First-principles data

orthorhombic V₂HfO₆ (Pbcn), gap: HSE06, wavelength: 589, thickness: 500
functional: r2SCAN+U with independent particles and HSE06's gap, at long wavelengths
zero-frequency IPA refractive index n(0): 2.42
zero-frequency birefringence at the independent-particle level: 0.225